DFT results

crystal & symmetry & system & lab value & theory & remark & result \\
\hline
Rb2SiS3 & C2/m & - & - & r²SCAN & - & energy of formation -1.31 eV/atom \\
NbTa$_6$W$_3$ & #123 & slab: large & - & r²SCAN & - & adsorption energy of H by r2SCAN -0.96 eV \\
BiInTe2 & R-3m & - & - & r²SCAN & - & bulk modulus 33 GPa \\
Cu$_3$Mg$_2$Os(20$\bar{2}$5) surface & #166 & - & - & r²SCAN & - & surface energy 1.65 J/m2 \\
HfCd7Sb16 & I222 & (231) surface & - & r2SCAN+rVV10 & - & surface energy 0.46 J/m2 \\
As$_2$LiPd$_7$ & #139 & - & - & r²SCAN & - & net moment 0.00 μB/atom \\
As$_3$La$_4$(100) surface & #220 & - & - & r²SCAN & - & surface energy 0.94 J/m2 \\
ZrAu2Cd & Fm-3m & (211) surface & - & r²SCAN & - & work function 4.05 eV \\
B3 zinc oxide & - & Li incorporated on the Zn sublattice (Li$_\text{Zn}$) & - & r2SCAN, against HSE06's band edges & - & defect's deepest level, from the nearer band edge 0.42 eV; dopant acceptor level above the valence-band top 0.42 eV \\
Ni$_3$W & #59 & - & - & r2SCAN+rVV10 & - & net moment 0.00 μB/atom \\
AlGa$_2$N$_3$ & #44 & - & - & DD-RSH-CAM with spin-orbit coupling & - & calculated excess of the least direct gap over the band gap by DD-RSH-CAM 0.00 eV \\
Al$_{16}$Ni$_7$O$_{32}$Pb & #8 & - & - & r2SCAN+U & - & energy of formation -2.70 eV/atom \\
Fe$_5$Ga & #65 & - & - & r²SCAN & - & bulk modulus 152 GPa \\
Al$_2$CoSi$_2$ & #12 & - & - & r²SCAN & - & shear modulus 65 GPa; Young's modulus 168 GPa \\
Pd8Au2Tl & C2/m & (51-1) surface & - & r²SCAN & - & work function 5.06 eV \\
Al$_4$O$_7$Sn(100) surface & #15 & - & - & DD-RSH-CAM, as a correction to r2SCAN+rVV10 & - & ionisation energy by DD-RSH-CAM 7.34 eV; electron affinity by DD-RSH-CAM 2.03 eV \\
Ca4Bi2O & I4/mmm & - & - & r2SCAN+rVV10 & - & electrons' distance to the next band at their edge 0.42 eV; holes' least distance to the next band, among the states near their edge 0.00 eV; hole mass in the lightest direction 0.32 mₑ; hole mass in the heaviest direction 0.60 mₑ; distance from the holes' edge to the other spin's 0.00 eV; holes' distance to the next band at their edge 0.00 eV \\
HfO$_4$Sn & #65 & gap: G0W0, wavelength: 589, thickness: 500 & - & r²SCAN & - & calculated Kane energy of the transition across the least direct gap 0.00 eV \\
NSiZr$_2$(10$\bar{1}$0) surface & #194 & - & - & r²SCAN & - & surface energy 1.45 J/m2 \\
PrTlTe4 & P4/nbm, tetragonal & - & - & r²SCAN & - & energy of the cheapest swap of two unlike atoms 1.29 eV \\
Mg4TeSe2S & Pmn21 & - & - & r²SCAN & - & volume 27.0 Å³/atom \\
Ru2P & Pnma & (100) surface & - & r²SCAN & - & work function 4.81 eV \\
Ga$_2$Ge$_2$O$_7$ & #15 & - & - & r²SCAN & - & density 4.95 g/cm³; energy above competing phases 44 meV/atom; cohesive energy 4.89 eV/atom \\
cesium manganese chloride & #166 & - & formation enthalpy -228.8 kcal/mol (CsMnCl3-I, rhombohedral, 298 K, solution calorimetry) & r2SCAN+U+rVV10 & - & energy of formation -1.98 eV/atom \\
AgBS2 & I-42d & no spin & - & r²SCAN & - & energy of formation -0.33 eV/atom \\
La2(CN2)3 & C2/c & - & - & r²SCAN & - & bulk modulus 90 GPa \\
B$_2$La$_4$N$_5$ & #12 & - & - & r²SCAN & - & bulk modulus 138 GPa \\
CuNi$_4$Tb & #187 & - & - & r²SCAN & - & bulk modulus 158 GPa \\
BiCdNi & #216 & - & - & RPBE & on (111) & double layer's capacitance in RPBE 17.7 μF/cm²; potential of zero charge in RPBE -0.88 V \\
Ca$_2$HfO$_4$ & #55 & - & - & a learned potential, on slabs that it relaxed and DFT didn't & - & mean surface energy of the equilibrium shape, from slabs that a learned potential relaxed and DFT didn't 1.35 J/m²; share of the equilibrium shape on its main form of face, from slabs that a learned potential relaxed and DFT didn't 32 %; flatness of the equilibrium shape, from slabs that a learned potential relaxed and DFT didn't 1.003; elongation of the equilibrium shape, from slabs that a learned potential relaxed and DFT didn't 1.26; sphericity of the equilibrium shape, from slabs that a learned potential relaxed and DFT didn't 0.92 \\
Bi2MgO4 & C2/m & - & - & r2SCAN+rVV10 & - & net moment 0.00 μB/atom \\
Cu$_4$Ge(231) surface & #87 & - & - & r²SCAN & - & work function 4.80 eV \\